Calculated properties

crystal & space group & method & result \\
\hline
RhMg$_2$Ge$_2$ & P4/mbm & r2SCAN & density 5.79 g/cm³; cohesive energy 3.75 eV/atom; states at Fermi level 0.18 per eV per atom \\
Ba3In2N4 & Pnna & r2SCAN & density 6.26 g/cm³; energy above competing phases 198 meV/atom; cohesive energy 3.81 eV/atom \\
VKBr$_6$ & I$\bar{4}$ & r2SCAN+rVV10 & density 3.82 g/cm³; energy above competing phases 69 meV/atom; cohesive energy 2.87 eV/atom \\
MoTiScN & R3m & r2SCAN & density 5.99 g/cm³; energy above competing phases 287 meV/atom; cohesive energy 5.65 eV/atom; states at Fermi level 0.73 per eV per atom \\
MgTi2Ir2Sn2 & I-42d & r2SCAN & density 9.95 g/cm³; energy above competing phases -31 meV/atom; cohesive energy 5.24 eV/atom \\
BiBaCs & P6$_3$/mmc & r2SCAN+rVV10 & density 6.15 g/cm³; cohesive energy 2.79 eV/atom \\
Ti$_2$Li$_2$CO$_2$ & R$\bar{3}$m & r2SCAN & density 4.04 g/cm³; energy above competing phases 28 meV/atom; cohesive energy 5.65 eV/atom; states at Fermi level 0.28 per eV per atom \\
SnTaSe2 & P-6m2 & PBE & density 7.90 g/cm³; energy above competing phases 11 meV/atom; cohesive energy 4.76 eV/atom; states at Fermi level 0.40 per eV per atom \\
Y$_{10}$C$_4$I$_{11}$ & C2/m & r2SCAN+rVV10 & density 5.46 g/cm³; energy above competing phases 1 meV/atom; cohesive energy 4.87 eV/atom; states at Fermi level 0.28 per eV per atom \\
NbAs$_2$S$_2$ & R$\bar{3}$m & r2SCAN+D3 & density 4.85 g/cm³; energy above competing phases 40 meV/atom; states at Fermi level 0.49 per eV per atom \\
Zr5Sn2N3 & R-3m & r2SCAN+rVV10 & density 7.62 g/cm³; energy above competing phases 41 meV/atom; cohesive energy 6.55 eV/atom; states at Fermi level 0.33 per eV per atom \\
VCu$_2$KS$_4$ & Ama2 & r2SCAN & density 3.24 g/cm³; energy above competing phases -4 meV/atom; cohesive energy 4.11 eV/atom \\